We ran HSE06 ΔSCF on r²SCAN+rVV10 geometries on a surface Al atom (bonded to 5 O; 2.4 Å below the adsorbate-free surface's top heavy atom) beside reacted acetylacetone (enol) (split into C5H7O2 (on Al) and H (on O)) on pristine am-Al2O3 surface (adsorbate coverage of 0.90 per nm²) (remark: one small patch, and a learned potential made the glass; its calibration, in a metal, may not carry over; other products may be lower) and found that its Al 2p3/2 BE (vs. E_vac of the adsorbate-free surface, one-point calibration to experiment) is 80.00 eV.